With r2SCAN, we obtain for an O atom (bonded to 1 In, 1 Ga and 2 Zn at 1.84 to 2.28 Å) in low-density amorphous InGaZnO4 (5.53 g/cm³) (defect-free, quenched sample 8) (remark: such values missed their lab check; a learned potential made the glass) a ¹⁷O quadrupole coupling C_Q (eQV_zz/h) of -2.73 MHz and an electric field gradient asymmetry parameter of 0.67.
Calculations on an O atom (bonded to 3 Ga at 1.81 to 1.95 Å) in amorphous oxide of In and Ga in the atomic ratio 1:5 (defect-free, quenched sample 2) with LAK on r²SCAN geometries (remark: such values missed their lab check; a learned potential made the glass) yield a ¹⁷O quadrupole coupling C_Q (eQV_zz/h) of 5.82 MHz.
With r2SCAN, we obtain for an O atom (bonded to 2 In and 1 Ga; 2.81 Å from the defect) at an O vacancy (charge +2; the missing O was bonded to 3 In; nearest metals In at 2.6 Å, In at 2.6 Å, In at 2.7 Å, In at 3.1 Å and In at 3.5 Å) in amorphous multicomponent oxide with In, Ga and Zn cations in a mole ratio of 3:1:1 (remark: such values missed their lab check; a learned potential made the glass) a ¹⁷O quadrupole coupling C_Q (eQV_zz/h) of -5.45 MHz and an electric field gradient asymmetry parameter of 0.84.
With r2SCAN, we obtain for an O atom (bonded to 3 Ga; 3.17 Å from the defect) at interstitial H (charge +1; as a hydroxyl; nearest metals Ga at 2.3 Å, Ga at 2.3 Å, Ga at 2.8 Å, Ga at 2.8 Å and Ga at 3.2 Å) in amorphous-phase Ga2O3 (remark: such values missed their lab check; a learned potential made the glass) a ¹⁷O quadrupole coupling C_Q (eQV_zz/h) of 5.65 MHz and an electric field gradient asymmetry parameter of 0.21.
With HSE06 on r²SCAN geometries, we obtain for an O atom (bonded to 3 Ga; 3.67 Å from the defect) at interstitial H (charge +1; as a hydroxyl; nearest metals Ga at 2.4 Å, Ga at 2.6 Å, Ga at 2.6 Å, Ga at 2.8 Å and Ga at 3.4 Å) in amorphous Ga-Zn oxide (Ga:Zn = 5:1) (remark: such values missed their lab check; a learned potential made the glass; includes a lasting rearrangement of the glass) a ¹⁷O quadrupole coupling C_Q (eQV_zz/h) of 5.86 MHz.
Calculations on an O atom (neighbours Ga at 1.78 Å (which has 3 O), Zn at 1.96 Å (4 O), Zn at 2.02 Å (4 O); 3.41 Å from the defect) at an O vacancy (charge +2; the missing O was bonded to 1 In, 1 Ga and 2 Zn; nearest metals Zn at 2.4 Å, In at 2.5 Å, Zn at 2.7 Å, Zn at 2.9 Å and Ga at 3.0 Å) in amorphous multicomponent oxide with In, Ga and Zn cations in a mole ratio of 1:1:2 with LAK on r²SCAN geometries (remark: such values missed their lab check; a learned potential made the glass; includes a lasting rearrangement of the glass) yield a ¹⁷O quadrupole coupling C_Q (eQV_zz/h) of 4.43 MHz and an electric field gradient asymmetry parameter of 0.65.
Calculations on an O atom (bonded to 3 In; 3.89 Å from the defect) at interstitial H (charge +1; as a hydroxyl; nearest metals Ga at 2.4 Å, In at 2.7 Å, In at 2.8 Å, Ga at 2.9 Å and Zn at 3.0 Å) in amorphous multicomponent oxide with In, Ga and Zn cations in a mole ratio of 2:1:1 with LAK on r²SCAN geometries (remark: such values missed their lab check; a learned potential made the glass) yield a ¹⁷O quadrupole coupling C_Q (eQV_zz/h) of 4.36 MHz.
With r2SCAN, we obtain for an O atom (bonded to 1 In and 3 Zn; 2.53 Å from the defect) at interstitial H (charge -1; as H on metal; nearest metals Zn at 1.6 Å, In at 1.9 Å, Zn at 2.4 Å, Zn at 2.7 Å and In at 2.8 Å) in amorphous oxide of In and Zn in the atomic ratio 1:1 (remark: such values missed their lab check; a learned potential made the glass; usually not the lowest form at this charge) a ¹⁷O quadrupole coupling C_Q (eQV_zz/h) of -1.83 MHz and an electric field gradient asymmetry parameter of 0.34.
Calculations on an O atom (bonded to 2 In and 1 Ga at 1.83 to 2.09 Å) in amorphous oxide of In and Ga in the atomic ratio 1:1 (defect-free, quenched sample 1) with r²SCAN with semicore states (remark: such values missed their lab check; a learned potential made the glass) yield a ¹⁷O quadrupole coupling C_Q (eQV_zz/h) of 4.89 MHz.
Calculations on an O atom (bonded to 2 In, 1 Ga and 1 Zn at 1.84 to 2.44 Å) in amorphous In-Ga-Zn oxide (In:Ga:Zn = 2:2:1) (defect-free, quenched sample 8) with r²SCAN with semicore states (remark: such values missed their lab check; a learned potential made the glass; the sign means little, as η is near 1) yield a ¹⁷O quadrupole coupling C_Q (eQV_zz/h) of -3.12 MHz.
With HSE06 on r²SCAN geometries, we obtain for an O atom (of a hydroxyl; neighbours Zn at 2.01 Å (which has 4 O), Zn at 2.26 Å (5 O), In at 2.32 Å (6 O); H at 0.970 Å; 0.97 Å from the defect) at interstitial H (charge -1; as a hydroxyl; nearest metals Zn at 2.3 Å, Zn at 2.5 Å, Zn at 2.7 Å, In at 2.7 Å and In at 2.8 Å) in amorphous In-Ga-Zn oxide (In:Ga:Zn = 4:2:3) (remark: such values missed their lab check; a learned potential made the glass; it may ionize in a larger cell; metals trap two of the electrons, and in HSE06 such forms are almost never as stable as charge +1) a ¹⁷O quadrupole coupling C_Q (eQV_zz/h) of -6.30 MHz and an electric field gradient asymmetry parameter of 0.72.
Calculations on an O atom (bonded to 3 In; 2.46 Å from the defect) at an O vacancy (charge 0; the missing O was bonded to 4 In; nearest metals In at 2.0 Å, In at 2.1 Å, In at 2.3 Å, In at 2.4 Å and In at 3.5 Å) in amorphous oxide of In and Zn in the atomic ratio 5:1 with r2SCAN (remark: such values missed their lab check; a learned potential made the glass; it may ionize in a larger cell) yield a ¹⁷O quadrupole coupling C_Q (eQV_zz/h) of 5.10 MHz and an electric field gradient asymmetry parameter of 0.63.
With HSE06 on r²SCAN geometries, we obtain for an O atom (bonded to 3 In and 1 Ga; 2.98 Å from the defect) at an O vacancy holding two H (charge 0; as two H on metals; the missing O was bonded to 4 In; nearest metals In at 2.1 Å, In at 2.2 Å, In at 2.6 Å, In at 2.6 Å and In at 3.5 Å) in amorphous oxide of In and Ga in the atomic ratio 2:1 (remark: such values missed their lab check; a learned potential made the glass) a ¹⁷O quadrupole coupling C_Q (eQV_zz/h) of 1.95 MHz.
With HSE06 on r²SCAN geometries, we obtain for an O atom (bonded to 2 In, 1 Ga and 1 Zn; 2.65 Å from the defect) at interstitial H (charge -1; as H on metal; nearest metals Ga at 1.6 Å, Ga at 2.0 Å, Zn at 2.6 Å, Zn at 3.1 Å and In at 3.3 Å) in amorphous multicomponent oxide with In, Ga and Zn cations in a mole ratio of 2:1:3 (remark: such values missed their lab check; a learned potential made the glass; usually not the lowest form at this charge) a ¹⁷O quadrupole coupling C_Q (eQV_zz/h) of 2.38 MHz.
Calculations on an O atom (bonded to 2 In and 1 Ga; 3.96 Å from the defect) at interstitial H (charge -1; as a hydroxyl; nearest metals Ga at 2.5 Å, Ga at 2.5 Å, In at 2.5 Å, In at 2.6 Å and In at 2.7 Å) in amorphous oxide of In and Ga in the atomic ratio 3:1 with LAK on r²SCAN geometries (remark: such values missed their lab check; a learned potential made the glass; metals trap two of the electrons, and in HSE06 such forms are almost never as stable as charge +1) yield a ¹⁷O quadrupole coupling C_Q (eQV_zz/h) of 5.66 MHz.
Calculations on an O atom (bonded to 1 Ga and 3 Zn; 3.40 Å from the defect) at interstitial H (charge +1; as a hydroxyl; nearest metals Zn at 2.4 Å, In at 2.7 Å, In at 2.7 Å, In at 2.7 Å and Ga at 3.4 Å) in amorphous In-Ga-Zn oxide (In:Ga:Zn = 3:1:2) with LAK on r²SCAN geometries (remark: such values missed their lab check; a learned potential made the glass) yield a ¹⁷O quadrupole coupling C_Q (eQV_zz/h) of -0.81 MHz.
With HSE06 on r²SCAN geometries, we obtain for an O atom (bonded to 2 Ga and 1 Zn; 3.15 Å from the defect) at an O vacancy holding one H (charge +1; as H on metal; the missing O was bonded to 1 In, 1 Ga and 1 Zn; nearest metals Zn at 1.8 Å, In at 2.2 Å, Ga at 2.7 Å, Zn at 3.3 Å and Zn at 3.7 Å) in amorphous multicomponent oxide with In, Ga and Zn cations in a mole ratio of 1:3:2 (remark: such values missed their lab check; a learned potential made the glass) a ¹⁷O quadrupole coupling C_Q (eQV_zz/h) of 5.75 MHz.
Calculations on an O atom (bonded to 3 In; 3.59 Å from the defect) at interstitial H (charge +1; as a hydroxyl; nearest metals In at 2.6 Å, Zn at 2.6 Å, In at 2.7 Å, In at 3.1 Å and In at 3.2 Å) in amorphous oxide of In and Zn in the atomic ratio 2:1 with LAK on r²SCAN geometries (remark: such values missed their lab check; a learned potential made the glass; includes a lasting rearrangement of the glass) yield a ¹⁷O quadrupole coupling C_Q (eQV_zz/h) of 3.70 MHz.
Calculations on an O atom (bonded to 1 In, 1 Ga and 1 Zn; to 1 In, 1 Ga and 2 Zn without the defect; 3.40 Å from the defect) at an O vacancy holding one H (charge -1; as H on metal; the missing O was bonded to 1 In and 2 Ga; nearest metals In at 1.6 Å, Ga at 1.7 Å, Ga at 2.0 Å, Zn at 3.4 Å and In at 3.8 Å) in amorphous In-Ga-Zn oxide (In:Ga:Zn = 1:2:1) with r2SCAN (remark: such values missed their lab check; a learned potential made the glass; metals trap two of the electrons, and in HSE06 such forms are almost never as stable as charge +1) yield a ¹⁷O quadrupole coupling C_Q (eQV_zz/h) of 4.44 MHz and an electric field gradient asymmetry parameter of 0.37.
Calculations on an O atom (bonded to 2 In and 2 Zn at 2.03 to 2.37 Å) in amorphous multicomponent oxide with In, Ga and Zn cations in a mole ratio of 5:1:3 (defect-free, quenched sample 1) with LAK on r²SCAN geometries (remark: such values missed their lab check; a learned potential made the glass; the sign means little, as η is near 1) yield a ¹⁷O quadrupole coupling C_Q (eQV_zz/h) of -2.69 MHz.
Calculations on an O atom (bonded to 4 In at 2.12 to 2.24 Å) in amorphous multicomponent oxide with In, Ga and Zn cations in a mole ratio of 10:1:1 (defect-free, quenched sample 1) with r²SCAN with semicore states (remark: such values missed their lab check; a learned potential made the glass) yield a ¹⁷O quadrupole coupling C_Q (eQV_zz/h) of -1.71 MHz.
With r2SCAN, we obtain for an O atom (bonded to 4 In at 2.13 to 2.29 Å) in amorphous multicomponent oxide with In, Ga and Zn cations in a mole ratio of 5:1:6 (defect-free, quenched sample 4) (remark: such values missed their lab check; a learned potential made the glass) a ¹⁷O quadrupole coupling C_Q (eQV_zz/h) of 3.66 MHz and an electric field gradient asymmetry parameter of 0.63.
With HSE06 on r²SCAN geometries, we obtain for an O atom (bonded to 2 In and 2 Ga; 3.01 Å from the defect) at an O vacancy (charge +2; the missing O was bonded to 1 In and 2 Ga; nearest metals Ga at 1.8 Å, Ga at 2.2 Å, In at 2.7 Å, Ga at 3.5 Å and Ga at 3.5 Å) in amorphous oxide of In and Ga in the atomic ratio 1:2 (remark: such values missed their lab check; a learned potential made the glass; includes a lasting rearrangement of the glass) a ¹⁷O quadrupole coupling C_Q (eQV_zz/h) of -3.43 MHz.
With HSE06 on r²SCAN geometries, we obtain for an O atom (bonded to 2 Ga; 3.89 Å from the defect) at an O vacancy (charge +2; the missing O was bonded to 1 Ga and 2 Zn; nearest metals Ga at 1.8 Å, Zn at 2.6 Å, Zn at 3.0 Å, Zn at 3.3 Å and Zn at 3.5 Å) in amorphous In-Ga-Zn oxide (In:Ga:Zn = 1:3:6) (remark: such values missed their lab check; a learned potential made the glass; includes a lasting rearrangement of the glass) a ¹⁷O quadrupole coupling C_Q (eQV_zz/h) of -5.46 MHz.
Calculations on an O atom (bonded to 2 Ga and 1 Zn; 3.36 Å from the defect) at an O vacancy holding one H (charge -1; as H on metal; the missing O was bonded to 3 Ga; nearest metals Ga at 1.8 Å, Ga at 2.0 Å, Ga at 2.3 Å, In at 2.8 Å and Ga at 2.9 Å) in amorphous multicomponent oxide with In, Ga and Zn cations in a mole ratio of 1:4:1 with r2SCAN (remark: such values missed their lab check; a learned potential made the glass; metals trap two of the electrons, and in HSE06 such forms are almost never as stable as charge +1; includes a lasting rearrangement of the glass) yield a ¹⁷O quadrupole coupling C_Q (eQV_zz/h) of 4.39 MHz and an electric field gradient asymmetry parameter of 0.86.
Calculations on an O atom (bonded to 1 Ga and 3 Zn; 3.63 Å from the defect) at an O vacancy holding two H (charge 0; as two H on metals; the missing O was bonded to 2 Ga and 1 Zn; nearest metals Zn at 1.9 Å, Ga at 1.9 Å, Ga at 2.1 Å, Ga at 3.0 Å and Ga at 3.1 Å) in amorphous In-Ga-Zn oxide (In:Ga:Zn = 1:1:4) with r2SCAN (remark: such values missed their lab check; a learned potential made the glass; includes a lasting rearrangement of the glass) yield a ¹⁷O quadrupole coupling C_Q (eQV_zz/h) of 3.00 MHz and an electric field gradient asymmetry parameter of 0.58.